non-crystalline In–Ga–Zn oxide with [In]:[Ga]:[Zn] = 1:2:1, O atom (of a hydroxyl; neighbours Ga at 1.88 Å (which has 5 O), Ga at 1.98 Å (5 O); H at 0.969 Å; 0.97 Å from the defect) at interstitial H (charge -1; as a hydroxyl; nearest metals Ga at 2.3 Å, Ga at 2.3 Å, Zn at 2.8 Å, Zn at 3.0 Å and In at 3.0 Å) by r2SCAN (remark: not checked against measurements; a learned potential made the glass; metals trap two of the electrons, and in HSE06 such forms are almost never as stable as charge +1; includes a lasting rearrangement of the glass; without the cell's charged background, about 0.2 eV higher per unit of positive charge; with the core hole its sign may differ) => initial-state O 1s binding energy relative to the average for oxygen in the defect-free film -0.16 eV, initial-state chemical shift of the O 1s XPS binding energy from the same atom's defect-free value 0.24 eV
N diffusion along the Σ13 (431)[-111] symmetric tilt grain boundary in bcc Mo by r2SCAN (remark: this method missed its lab check) => interstitial N migration energy along [-111] 0.90 eV, interstitial N migration energy along [2-57] 1.25 eV
Cl diffusion along the Σ9 (221)[1-10] symmetric tilt grain boundary in fcc Ir by RPBE (remark: the same calculation in r2SCAN missed its lab check) => segregation energy from the Ir lattice interior, most stable bulk site as reference (negative = stable segregation) -1.60 eV
adsorbate-free wurtzite ZnO(10-10), ligand transfer O* + BF3 → O-BF2* + F*, which hands F to a top Zn atom (originally bonded to 3 O), 1.34 nm² supercell by r²SCAN+rVV10 => difference in zero-point energy between the transition state and the adsorbed state (TS minus adsorbed) -0.03 eV
gas-phase abstraction from GeH4 by atomic fluorine to form GeH3 and HF by r²SCAN-D4 on a saddle from the learned potential OrbMol-v2 (remark: not checked against measurements; DFT didn't confirm this saddle) => doublet transition-state energy without ZPE, relative to the free reactants -6.7 kJ/mol
C dangling bond (backed by three Si, a C adatom over a second-layer C) with N in place of the C near the interface of SiO2 on the polar faces of 4H-SiC, 0.4 Å into the a-SiO2 from interface 1, (0001) Si face of 4H-SiC in contact with SiO2 by HISS (remark: one site in one model; a metastable level in HSE06; includes a wider rearrangement of the stack; the carrier is trapped on other atoms nearby; the same calculation in HSE06 missed its lab check) => thermodynamic transition level ε(0/-1) relative to the 4H-SiC valence band maximum 2.39 eV
isolated slab of 10 cation layers cleaved from bulk α-Ga2O3 (corundum, R-3c) along the (10-10) plane, planes indexed using lattice constants 5.0, 5.0, 13.4 Å, after adsorption of 3 H2O on each face of the 67 Å² cell by PBEsol on r²SCAN+rVV10 geometries (remark: not checked against measurements) => energy with respect to β-phase (C2/m) bulk and isolated gas-phase H2O at 0 K 111.6 meV per cation, energy of the parent polymorph referenced to bulk β (C2/m) 24.7 meV per cation
the reaction AlH(CH3)2* → Al(CH3)2* + H* on Al/Ni-terminated NiAl(110) precovered with 1.2 iPr-dad per nm², 1.64 nm² cell, iPr-dad: 1,4-diisopropyl-1,4-diazabutadiene by optB88-vdW//rev-vdW-DF2 (remark: the same calculation in rev-vdW-DF2 missed its lab check on clean surfaces' barriers; the clean surface's cell may differ in width) => TS energy shift, covered minus clean surface, gas-referenced -0.14 eV
amorphous ternary oxide containing gallium and zinc in a mole ratio of 1 to 1, O atom (bonded to 2 Ga and 2 Zn at 1.88 to 2.47 Å), defect-free quenched configuration #7 by HSE06 on r²SCAN geometries (remark: such values missed their lab check; a learned potential made the glass) => NQCC C_Q for ¹⁷O 3.70 MHz
cubic barium zirconate (BaZrO3) [Pm-3m], (1 1 0) surface, cubic perovskite, 17.8-Å slab with a stepped surface, in-plane cell 5.95 × 8.41 Å, O atom 1.09 Å deeper than the outermost atom by r2SCAN => net Bader charge -1.41 e, minimum O-Zr distance 2.115 Å
zircon-type hafnium silicate, N-Si pair (N_O–Si_Hf), charge -1, atom: N with 2 Si at 1.67 to 1.71 Å and 1 Hf at 2.23 Å, part of the defect by PBEsol ΔSCF on r²SCAN geometries (remark: such values missed their lab check) => N 1s core-level binding energy shift relative to substitutional N on the O site in charge state -1 0.86 eV
monoclinic ZrO2 [P21/c], Y on Zr's site next to interstitial H, charge +1, spin 1/2, about C1 symmetry, nucleus: Y with 7 O at 2.16 to 2.47 Å, part of the defect, 2.47 Å from the atom with the most spin by HSE06 (remark: a lower, rearranged state exists) => N↑ − N↓ in the atom's Voronoi cell 0.006 electrons, l = 1 component of the spin population in the atom's PAW sphere 0.007 electrons, atomic d spin population ρ_d (PAW sphere) 0.003 electrons, f component of the site's PAW-sphere spin magnetisation 0.003 electrons